Si4Ge3Sn in Pm, No. 6, -2% biaxial strain in the (001) plane by GFN1-xTB (tight binding) => cell volume per atom 23.4 Å^3/atom
Co5Ni3Ge4 in Pmm2, No. 25 by PBEsol => cell volume per atom 11.2 Å^3/atom